Calculated properties

| Crystal | Symmetry | Case | Functional | Remark | Result |
|---|---|---|---|---|---|
| an As dangling bond (backed by one As, one Ga and one In) with added Cl near the interface of Al2O3 on As-terminated In0.5Ga0.5As(001) | - | 0.9 Å into the In0.5Ga0.5As from interface 1, the upper As-terminated (001) face of In0.5Ga0.5As against Al2O3 | DFT (r2SCAN) | one site in one model; the site was built around H, so may be tight; a lower structure may be missing; the passivant doesn't stay bonded at the defect; the defect moves or rebonds away from this site; not checked against measurements | E_pass (vs. Cl₂ molecules, E_F at In₀.₅Ga₀.₅As midgap, exothermic if negative) -1.93 eV; passivation reaction energy (negative if exothermic) from HCl, releasing 1/2 H2 (Fermi level at mid-gap of In0.5Ga0.5As) -0.96 eV |
| aqueous cleavage of the Si-O bond of Si(CH2NH2)(OH)2-OSiH3 (a cluster model of a low-k film or a silane's monolayer) by acid hydrolysis with H3O⁺ | - | 3 additional explicit water molecules, 1 M etchant, associative mechanism | PBE0-D3(BJ)/SMD//B3LYP-D4 | this method missed its lab check; in ωB97M-V/SMD it lies below a neighboring minimum, so is no barrier from that side | free energy of TS1 with respect to the isolated reactants at 25 °C (Si–O formation with 2 H transfers) -1.8 kJ mol⁻¹; free-energy change from the separated reactants to the second transition state (Si–O bond scission accompanied by hydrogen transfer) at 25 °C 4.3 kJ mol⁻¹ |
| polar orthorhombic HfO₂ (space group 29) with cation-site Yb at 18.8% and compensating O vacancies on 4.69% of the O sublattice | - | stress-free, one Hf₂₆Yb₆O₆₁ SQS, homogeneous ferroelectric reversal along the tetragonal-mediated path | r²SCAN+rVV10 | not checked against measurements; the polar phase is strongly distorted; a more distorted form of the stress-free polar phase is lower; the tetragonal structure is distorted; the reversed state isn't stable | barrier height to the tetragonal (t) phase 19.8 meV per formula unit |
| bare Ru(0001) | - | surface Ru atom (bonded to 9 Ru, and to Al of the adsorbate; level with the adsorbate-free surface's top heavy atom) beside the adsorbed product of the step AlMe3 → AlMe2* + Me*, coverage 0.99 per nm² | r²SCAN on r²SCAN+rVV10 geometries | the product may have lower forms | Bader effective charge of ruthenium in the ground state -0.50 e; Bader charge on core-ionised Ru, counting the hole's positive charge -0.71 e |
| wurtzite ZnO alloyed with Li and Y at 4.17% and 4.17% of the cation sites, respectively | - | fully relaxed Zn₄₄Li₂Y₂O₄₈ supercell, one special quasi-random structure | r²SCAN+rVV10 | - | ECN of O 4.0; mean bond distance of O to its bonded neighbours 1.974 Å |
| gas-phase reaction Cu(acac)(OH2) → Cu(acac) + H2O | - | acac: acetylacetonato | a collision-limit estimate on r²SCAN-D4//PBE0-D3(BJ) | not checked against measurements | upper-bound log10 k(p→∞) at 200 °C, with k in s⁻¹ 8.2; upper-bound log10 k(p→∞) at 300 °C, with k in s⁻¹ 9.6; upper-bound log10 k(p→∞) at 400 °C, with k in s⁻¹ 10.6 |
| ferroelectric orthorhombic HfO₂ | - | Ta-C pair (Ta_Hf–C_O), C1-symmetric defect at the 4-fold O site, q = -1 | HSE06 at r²SCAN's lattice | - | C-Ta bond distance at the defect site 1.921 Å |
| the gas-phase dissociative ionization e⁻ + WOCl4(AsH3) → WCl4(AsH3) + O⁺ + 2 e⁻ | - | - | B2GP-PLYP-D3(BJ)//ωB97X-D3(BJ) | not checked against measurements | thermodynamic threshold (T = 0 K) 19.76 eV |
| β-Si3N4 | P63/m | B on Si's site next to a vacancy of N, charge 0, on the N site with 3 Si at 1.73 Å | DFT (r2SCAN) | such values missed their lab check; the frozen core may make Si's shifts 10 to 20% too large | Si 2p core-electron binding energy shift ΔCEBE referenced to defect-free bulk (initial-state model, mean of 2 atoms at a distance of 2.4 Å from the defect centre) 0.13 eV; Si 2p core-electron binding energy shift ΔCEBE referenced to defect-free bulk (initial-state model, mean of 2 atoms at a distance of 3.4 Å from the defect centre) -0.07 eV |
| single Co atom on a freestanding h-BN sheet, one layer thick, with one B atom removed | - | - | rev-vdW-DF2 on r²SCAN+rVV10 geometries | the same calculation in r2SCAN+rVV10 missed its lab check | adsorption energy at the most stable site, relative to the isolated atom (positive = bound) 8.97 eV; ΔE_TS for atom permeation, referenced to the gas-phase atom -7.74 eV; energy of the lowest-energy site referenced to the adatom on the pristine sheet -8.41 eV; ΔE_TS for passing through the sheet (ref. adatom on pristine sheet) -7.19 eV |
| Si₃₂P₄O₇₄ supercell representing PSG with Si/P = 8 | - | one Ar atom, bottleneck of one cell, ring = 8 Si + 2 P + 10 O, d(bottleneck center–nearest atom) = 2.11 Å in the unperturbed host, guest–host d_min = 2.81 Å for Ar···O | r²SCAN+rVV10 | not checked against measurements; the glass is a bond-switching model | activation energy for permeation, from the gas phase to the top of the easiest path through the glass 0.96 eV; bottleneck energy of the easiest diffusion path through the glass, relative to the most stable site 1.20 eV; ZPE correction to the permeation barrier 0.02 eV |
| amorphous SiO2 with 4.1 OH per nm² | - | inhibitor layer of hexanethiol (bound by HexSH + OH* → C6H13S* + H2O), 1.45 nm² cell | HSE06-D3(BJ)//r²SCAN+rVV10 | r2SCAN+rVV10 missed its lab check on layers' densities and losses; one patch of a glass that a learned potential made; the slab has a lower form; this layer may not form | differential reaction energy per molecule between coverages of 0 and 0.7 nm⁻² -0.21 eV; differential reaction energy per molecule between coverages of 0.7 and 1.4 nm⁻² 0.11 eV; differential reaction energy per molecule between coverages of 1.4 and 2.1 nm⁻² -0.03 eV; differential reaction energy per molecule between coverages of 2.1 and 2.8 nm⁻² 0.24 eV |
| gaseous Al(CH3CH(CH2)CH3)2Cl | - | 10 Pa in 100 Pa of N2 | unimolecular rate theory on ωB97M(2)//PBE0-D3(BJ) | the same calculation in ωB97M-V missed its lab check on main-group rates | lg(k/s⁻¹) at 100 °C, total for one-step unimolecular decomposition -4.0; lg(k/s⁻¹) at 200 °C, total for one-step unimolecular decomposition -0.4; lg(k/s⁻¹) at 300 °C, total for one-step unimolecular decomposition 2.0; lg(k/s⁻¹) at 400 °C, total for one-step unimolecular decomposition 3.6; decomposition temperature at a total one-step unimolecular rate of 0.01 s⁻¹ 150 °C |
| model of the nitrided Si(110)–SiO₂ interface | - | Si atom (bonded to 3 Si at 2.35 to 2.37 Å; 0.0 Å from the defect's centre; 0.6 Å into the Si from the interface) at a Si dangling bond (backed by three Si, a centre of the Pb family) (charge -1; 0.6 Å into the Si from the interface) in a stack | PBEsol ΔSCF on HSE06 geometries | atoms' shifts narrowly missed their lab check; one small model of the interface; the frozen core made Si's shifts 12% too large in test molecules | Si 2p BE shift vs. the same atom without the defect -1.31 eV; Si 2p binding-energy shift excluding final-state screening, vs. the same atom with no defect -1.03 eV; contribution of final-state screening to the silicon 2p XPS shift compared with the same atom without the defect -0.28 eV |
| Sc substituting for one Co atom at a depth of 0.7 Å in Si-terminated CoSi₂(111) | - | structural relaxation displaces scandium from the site | rev-vdW-DF2 | this method missed its lab check on pure metals; the thin clean slab is slightly more stable with its upper planes slid; metastable, as a structure with a displaced host atom lies lower; reference state: a host atom moved far off its site | energy of segregation from the corresponding site 3.8 Å deep to this site (negative if favorable) -1.24 eV |
| single yttrium adatom on suspended monolayer TiS₂ (1T polytype) without defects | - | - | r²SCAN+rVV10 | not checked against measurements | permeation barrier across the sheet, referenced to the landing site 3.38 eV |
| amorphous InGaZnO4 of low density (5.24 g/cm³) | - | Ga atom (bonded to 5 O at 1.88 to 1.96 Å), defect-free, quenched sample 2 | LAK on r²SCAN geometries | such values missed their lab check; a learned potential made the glass | ⁷¹Ga quadrupole coupling constant (C_Q) 13.8 MHz |
| single Ca atom on freestanding 1H-NbS₂ monolayer with an S divacancy formed by removing the top and bottom S atoms of one column | - | - | rev-vdW-DF2 | the same calculation in r2SCAN+rVV10 missed its lab check; a lower state that displaces an atom of the sheet isn't counted | adsorption energy at the most stable site, relative to the isolated atom (positive = bound) 4.49 eV; energy of the Ca atom at its global minimum site, bulk Ca as reference -2.63 eV; energy of the lowest-energy site referenced to the adatom on the pristine sheet 0.68 eV |
| isolated system of one neutral carbon atom and one neutral fluorine atom | - | collision: head-on, energy: CM frame, electronic state: lowest found | scalar-relativistic LDA | not checked against measurements | distance of closest approach at 1 eV 0.903 Å; distance of closest approach at 3 eV 0.877 Å; distance of closest approach at 10 eV 0.812 Å; distance of closest approach at 30 eV 0.707 Å; distance of closest approach at 100 eV 0.554 Å; distance of closest approach at 300 eV 0.3989 Å |
| 4H-CSi | - | Co incorporated on the Si sublattice (Co_Si), Si(h) site, total magnetization 3 μ_B (q = 0) and 4 μ_B (q = -1), metastable structure at q = 0 | HISS | the spin is unsure; such barriers missed their lab check, and real ones can be far lower | Marcus barrier for hole capture in charge state -1 0.37 eV |
| rock salt CTa | #225 | interstitial H (Hᵢ), in the energetically most favorable arrangement on its migration route | DFT (PBEsol) | not checked against measurements | trace of the relaxation volume tensor 3.0 Å^3 |
| the reaction SiH4* → SiH3* + H* on Mo(110) precovered with 8.9 Cl per nm² | - | 1.12 nm² cell | optB88-vdW//rev-vdW-DF2 | the same calculation in rev-vdW-DF2 missed its lab check on clean surfaces' barriers; the layer rearranges into a higher form than its reference, and a lower one may exist; the barrier may be far too high, as the top wasn't joined to the reactant; getting through the layer probably has a higher barrier; no saddle, as the path falls straight to the products | ΔE from the separately adsorbed products to the top of the proposed path 0.24 eV; energy of the highest point on the proposed path relative to the gas-phase reactant 0.44 eV |
| Cu_Ni substitutional defect at the (110) twin boundary in MnP-type NiSi | - | Ni-site substitution, d = 2.9 Å from the GB plane, GB area per solute 0.68 nm² | DFT (r2SCAN) | not checked against measurements | E_seg relative to a substitutional site in bulk NiSi (negative if bound) -0.09 eV |
| zinc-blende GaAs | F-43m | N on As's site next to a vacancy of Ga, charge -1, spin 1, about Cs symmetry | r²SCAN on HSE06 geometries | - | total net spin on arsenic atoms 1.69 electrons; total net spin on gallium atoms 0.28 electrons; total net spin on nitrogen atoms 0.03 electrons |
| wurtzite Al0.67Sc0.33N with Y on 8.33% of the cation sites | - | (0001) film at +1% biaxial strain, one quasi-random Al28Sc16Y4N48 cell | DFT (r2SCAN) | not checked against measurements | ε_⊥^S (static, E ⊥ c) 10.26; ε_∥(0) for E ∥ c at fixed strain 14.80 |
| In-Zn-O in the amorphous phase (In:Zn at. ratio 2:1) | - | O atom (neighbours In at 2.10 Å (which has 6 O), In at 2.18 Å (6 O), In at 2.23 Å (6 O); 2.8 Å from the defect) at an O vacancy (charge +1; the missing O was bonded to 3 In; nearest metals In at 2.0 Å, In at 2.1 Å, In at 2.9 Å, In at 3.2 Å and In at 3.7 Å) | HSE06 on r²SCAN geometries | a learned potential made the glass; it may ionize in a larger cell; this form is never the stable one in HSE06 | N_s↑ − N_s↓ in the atom's PAW sphere 0.008 electrons; p spin population ρ_p inside the atom's PAW sphere 0.029 electrons |
| an adlayer of NH on Si-terminated ZrSi2(021) (axes c < a < b) | - | 0.92 nm² cell | optB88-vdW//rev-vdW-DF2 | not checked against measurements; the surface itself rearranges | ΔE_f per adsorbate at 8.7 nm^-2 vs. NH₃(g) and H₂(g), mean -0.71 eV; ΔE_f per adsorbate at 10.9 nm^-2 vs. NH₃(g) and H₂(g), mean -0.66 eV; ΔE_f per adsorbate at 13.1 nm^-2 vs. NH₃(g) and H₂(g), mean -0.57 eV |
| gas-phase reaction Sn(NEt2)2 → Sn(NEt2) + NEt2 | - | - | PBE0-D3(BJ) | not checked against measurements | BDE at 298 K 228.9 kJ mol⁻¹; ΔS(298 K, 1 bar) for the reaction 197 J/(mol K) |
| perovskite modification of SrHfO₃ | - | (111) film, +2% epitaxial strain, P21/c structure | DFT (PBEsol) | not checked against measurements | lowest Γ-point optical phonon frequency (20-atom cell, no LO-TO splitting) 83 cm⁻¹; ω_max(Γ) (optical modes, 20-atom cell, no LO-TO splitting) 785 cm⁻¹ |
| amorphous SiBCN (hydrogen content 8 at.%, cell composition Si₂₈B₂₄N₅₄C₈H₁₀) | - | reaction Si-N + HF → Si-F + H-N of one molecule with one Si-N bond, mean value for 3 representative bonds | r²SCAN on r²SCAN+rVV10 geometries | the same calculation in r2SCAN+rVV10 missed its lab check on reaction energies; the glass is a bond-switching model; this glass's gap and easiest reactions may be those of defects; many such bonds gave no path; at some sites the attacked bond doesn't fully break | reaction energy ΔE referenced to the isolated molecule and the bare glass, negative if favorable -0.07 eV |
| reaction W((CH3)3CN)2(N(CH3)2)2* + O* → W((CH3)3CN)2(CH3NCH2)(N(CH3)2)* + OH* on W(110) | - | - | rev-vdW-DF2 | - | d(C–H) at the transition state for the bond being cleaved 1.52 Å; hydrogen-oxygen distance in the activated complex (bond being formed) 1.21 Å; magnitude of the imaginary frequency at the transition state in the rigid-slab approximation 1253 cm⁻¹; Bader charge on the adsorbate in the transition state (net) -2.53 e; ZPE correction to the forward barrier -0.13 eV |
| (010)-oriented monoclinic ZrO₂ between two (001)-oriented TiN electrodes with O added at an areal density of 5.5 nm⁻² | - | O atom (bonded to 3 Zr at 2.08 to 2.24 Å and 1 La at 2.34 Å; bonded to the added La; 4.6 Å into the monoclinic ZrO2(010) from the electrode's outer plane) at La on Zr's site (2.8 Å into the monoclinic ZrO2(010) from the electrode's outer plane) in a stack | PBEsol ΔSCF on r²SCAN geometries | atoms' shifts narrowly missed their lab check; one small model of the interface; includes a wider rearrangement of the stack | O 1s BE shift vs. the same atom without the defect -0.29 eV; O 1s binding-energy shift excluding final-state screening, vs. the same atom with no defect -0.34 eV; contribution of final-state screening to the oxygen 1s XPS shift compared with the same atom without the defect 0.05 eV |